{"compound": "OH-terminated amorphous SiO2 (4.1 OH nm⁻²)", "system": "tricarbonyl(trimethylenemethane)ruthenium adsorbed on a full inhibitor layer of CF3COOH (bound by CF3COOH + OH* → C2O2F3* + H2O; 3.4 per nm²), less one molecule per cell,, supercell area of 1.45 nm²", "method": "transition-state theory on ωB97M-V//r2SCAN+rVV10", "remark": "not checked against measurements; one patch of a glass that a learned potential made; the slab has a lower form; with estimated vibrations", "Arrhenius activation energy of molecular desorption (250 °C) [eV]": 0.56, "log10 of the rate constant of molecular desorption in s⁻¹ (150 °C)": 10.8, "log10 of the rate constant of molecular desorption in s⁻¹ (250 °C)": 12.2, "log10 of the rate constant of molecular desorption in s⁻¹ (350 °C)": 13.0}